Computed values

With SCAN, we obtain for Zr2AlO (space group P6_3/mmc, hexagonal) a density of electronic states g(E) within roughly 0.2 eV on either side of the Fermi level of 0.589 states/eV per atom. Calculations on Ta2W2MoN5 (space group P3m1, trigonal) with r2SCAN yield a density of electronic states g(E) within roughly 0.2 eV on either side of the Fermi level of 0.416 states/eV per atom. With r²SCAN+rVV10, we obtain for niobium(III) nitride (NbN) (space group Pm-3m, cubic) (on the lattice of NbO) a density of electronic states g(E) within roughly 0.2 eV on either side of the Fermi level of 0.783 states/eV per atom. Calculations on Mg2Ti2Zr (space group I4/mmm, tetragonal) with PBEsol yield a density of electronic states g(E) within roughly 0.2 eV on either side of the Fermi level of 0.872 states/eV per atom, a G_Hill of 30.96 GPa, an aggregate Young's modulus Y (VRH) of 80.64 GPa, a c11 of 141.2 GPa, a c12 of 10.12 GPa and a c13 of 62.53 GPa. With rev-vdW-DF2, we obtain for Ba2InSi3 (space group Cm, monoclinic) a density of electronic states g(E) within roughly 0.2 eV on either side of the Fermi level of 0.341 states/eV per atom. With HSE06, we obtain for Cu2Ga3 (space group P-3m1, trigonal) (on the lattice of Cu2Al3) a density of electronic states g(E) within roughly 0.2 eV on either side of the Fermi level of 0.309 states/eV per atom. Calculations on Cu2Ga (space group P-3m1, trigonal) with r²SCAN+SOC yield a density of electronic states g(E) within roughly 0.2 eV on either side of the Fermi level of 0.211 states/eV per atom. With LDA (VWN), we obtain for Cr3N2 (space group R-3m, rhombohedral) (-2.4% uniaxial strain along [1-100]) a density of electronic states g(E) within roughly 0.2 eV on either side of the Fermi level of 0.750 states/eV per atom.